First-principles data

Crystal & Space group & Case & Method & Result \\
\hline
monoclinic ZnXe7I8F56 & C2/m & (13-1)-oriented surface & r²SCAN+rVV10 & surface energy γ 0.16 J/m2 \\
ZrNb$_2$Te$_6$ & C2/m & - & r²SCAN+rVV10 & interlayer sliding barrier 4.50 meV/Å²; interlayer sliding barrier (at the harder gap if there are two) 4.50 meV/Å² \\
NaMo$_3$Te$_3$ & P6$_3$/m & - & r²SCAN+rVV10 & theoretical density 6.76 g cm⁻³; E$_{hull}$ (compound itself excluded from the hull) -62 meV/atom; crystal binding energy relative to isolated atoms 4.29 eV per atom \\
Sr2LaSbO6 & P21/c & temperature: 1600 & PET-MAD, by heating in classical dynamics & lowest temperature at which the thermally averaged structure changes symmetry on heating in MD with a foundation-model potential 1100 K \\